First-principles data

alane (space group Pnnm), (100) surface, film thickness 8.1 Å by DFT (PBEsol) => ionization energy 5.44 eV
Li$_{2}$ClF (space group P4/mmm), (110) surface, film thickness 21.2 Å by HSE06+D3(BJ) => ionization energy 8.56 eV
InGaBi$_{2}$ (space group P3m1), (11$\bar{2}$0) surface, film thickness 9.2 Å by DFT (PBE) => ionization energy 4.13 eV
low cristobalite (silica), (100) surface, film thickness 5.0 Å by DFT (PBEsol) => ionization energy 8.57 eV; vs observed: SiO2 (amorphous): ionisation energy 9.4 eV